{"formula": "AgNi2Ga", "sg": "No. 123", "xc": "DFT-HSE06", "cell volume per atom [A^3/atom]": 12.9}
{"formula": "Cs2PbCl2At2", "sg": "No. 139", "case": "-2% uniaxial strain along [110]", "xc": "PET-MAD-S 1.6 (machine-learned potential)", "E_strain [meV/atom]": 1.449, "uniaxial stress (+ tensile, − compressive) [GPa]": -0.511}
{"formula": "Pt3Se8", "sg": "R-3", "xc": "LAK", "electronic density of states near the Fermi level (within about 0.4 eV) [states/eV per atom]": 0.446}
{"formula": "NiO2", "sg": "P63mc", "xc": "vdW-DF-cx", "remark": "doubtful: it relaxed to a cell whose proportions differ from the given one's by over 8%", "wavenumber of the lowest-lying optical phonon at the Brillouin zone centre (negative if imaginary) [cm^-1]": 46.33}